Calculated properties

With DFT (LDA), we obtain for Ca4MgTe5 in Immm (+2% biaxial strain in the (001) plane) an energy relative to the unstrained cell of 6.558 meV/atom and a mean in-plane stress, positive in tension of 1.734 GPa. Calculations on BaGa3Si in I4mm with DFT-HSE06 yield a calculated band gap of 0.0 eV. With DD-r2SCANH, we obtain for KZrF5 in Immm (-0.5% biaxial strain in the (001) plane) a calculated smallest direct gap of 12.81 eV. Calculations on anti-ReO3 tricopper nitride (+2.4% biaxial strain in the (110) plane, other dimensions held) with MS-B86bl yield an energy relative to the unstrained cell of 6.357 meV/atom and a mean in-plane stress, positive in tension of 4.889 GPa.